Formula; Symmetry; Case; Theory; Remark; Electron affinity (EA) [eV]
ordered GeSe₀.₅S₀.₅; Pmc2₁; freestanding sheet, 3L; LDA; doubtful; 3.8
Ga₂AlP₃ (gallium aluminum phosphide); -; film, in (010) orientation,, roughly 12 Å in thickness, a {110} face of the cubic parent, outermost phosphorus substituted with nitrogen; PBE; -; 4.9
GaAlN2; P3m1; (11-20) surface, 4.8 Å film; PBE; -; 3.9
AuAgI₂ (gold silver iodide); R3m; (112̄0) surface plane, d_slab = 9.1 Å; PBE; doubtful: the cells may differ in a second way, such as a distortion that only some of them made, so their differences needn't come from the stated change; 3.8